DFT results

trigonal SiO2 in P3_121, #152, neutral H at an interstitial site, 27-atom cell / LDA / largest shift of a host atom 0.667 Å
monoclinic ZrHfGe2O8 in C2, #5, neutral F at an interstitial site, 24-atom cell / r2SCAN / largest shift of a host atom 0.562 Å